First-principles data

The etch step *MoCl2 + *Cl → MoCl3(g) (the Mo is an adatom, and takes Cl from the terrace) on Mo(110) with 5.4 Cl per nm² on its terrace (1.12 nm² cell) was studied in RPBE//r2SCAN+rVV10 (remark: not checked against measurements), where its E(adsorbed product, lowest form found) − E(reactant state) equals 0.62 eV.
Within HSE06-D3(BJ)//r2SCAN+rVV10, the reaction O-H* + Hf(NMe2)4 → O-Hf(NMe2)3* + HNMe2 (Hf(NMe2)4 = tetrakis(dimethylamido)hafnium) at a full inhibitor layer of pivalic acid (bound by tBuCOOH + OH* → C5H9O2* + H2O; 2.8 per nm²), less one molecule per cell, on amorphous SiO2 with 4.1 OH per nm² (1.45 nm² cell) (remark: not checked against measurements; one patch of a glass that a learned potential made; the slab has a lower form) is found to have an energy of the adsorbed products relative to the separated reactants of -1.97 eV and a ΔEr for non-interacting reactants going to non-interacting products of -1.36 eV.
Within optB88-vdW//r2SCAN+rVV10, the reaction Hf(NMe2)4 → C8H23HfN4* + H* (by C-H scission; Hf(NMe2)4 = tetrakis(dimethylamido)hafnium) at a full inhibitor layer of acetic acid (bound by AcOH → C2H3O2* + ½ H2; 6.8 per nm²) on bare cobalt(0001) (simulation cell cross-section 1.47 nm²) (remark: not checked against measurements; a product has no bond to the surface, and might desorb; the inhibitors move aside, over an unknown barrier) is found to have an energy of the adsorbed products relative to the separated reactants of 0.16 eV.
The reaction aniline → NHPh* + H* (by N-H scission, with the H going to the surface's O) on W(110) surface covered by half a monolayer of oxygen on triply coordinated sites in a (2×1) pattern (simulation cell cross-section 1.13 nm²) was studied in r2SCAN+rVV10 (remark: not checked against measurements), where its E(adsorbed products) − E(separated reactants), with the surface annealed equals -0.84 eV.
the step from cyclo[CCHCHCHCHCH]* and O* (initial state) to cyclo[CCCHCHCHCH]* and OH* (final state) on the Ru(10-11) facet was studied in rev-vdW-DF2 (remark: not checked against measurements), where its energy of reaction with all species adsorbed separately equals 0.36 eV.
Within optB88-vdW//rev-vdW-DF2, *CH₃CH₂CH₂C → *CH₃CH₂CHC + *H on the Al/Ni-terminated NiAl(110) facet (remark: not checked against measurements) is found to have an energy of reaction with all species adsorbed separately of 0.21 eV.
Within r2SCAN on r2SCAN+rVV10 geometries, the reaction Si-CH3 + HCl → Si-Cl + CH4 of one molecule with one Si-CH3 bond in organosilicate glass (SiCOH) with one methyl group to three Si (modelled as Si30C10O55H30) (at one 1.83 Å bond picked as typical, with the attacked Si bonded to 3 O and 1 C, and the leaving C to 3 H and 1 Si at angles of 109°, 111° and 112° to the bond) (remark: the same calculation in r2SCAN+rVV10 missed its lab check on reaction energies; the glass is a bond-switching model) is found to have an E(reacted glass) + E(gas-phase by-product) − E(pristine glass) − E(gas-phase reactant) of -1.02 eV.
Within rev-vdW-DF2//r2SCAN+rVV10, the reaction thiophene → C4H4S* (with its ring open) on TiN(100) (clean surface) (simulation cell cross-section 1.16 nm²) (remark: not checked against measurements) is found to have an energy of the adsorbed products relative to the separated reactants of -0.52 eV.